Within r2SCAN, a Zn atom (bonded to 5 O; to 4 O without the defect; 2.60 Å from the defect) at interstitial H (charge +1; as a hydroxyl; nearest metals Zn at 2.5 Å, Zn at 2.6 Å, In at 2.8 Å, Zn at 2.8 Å and Zn at 2.9 Å) in amorphous In-Ga-Zn oxide (In:Ga:Zn = 1:1:2) (remark: not checked against measurements; a learned potential made the glass; without the cell's charged background, about 0.2 eV higher per unit of positive charge; with the core hole its sign may differ) is found to have an initial-state Zn 1s binding-energy shift (relative to its element's mean in the defect-free film) of 0.54 eV and an initial-state Zn 1s binding-energy shift (relative to the same atom without the defect) of 0.35 eV.

Within HSE06-D3(BJ)//r²SCAN+rVV10, the reaction [C2H5O]* + HfCl4 → Cl* + [C2H5O]HfCl3 at a full inhibitor layer of ethanol (bound by EtOH + OH* → C2H5O* + H2O; 4.7 per nm²) on amorphous Ta2O5 film surface with an areal OH density of 4.7/nm² (supercell area of 1.27 nm²) (remark: not checked against measurements; one patch of a glass that a learned potential made; the slab has a lower form) is found to have a reaction energy (from the separated reactants to the separated products) of 0.05 eV.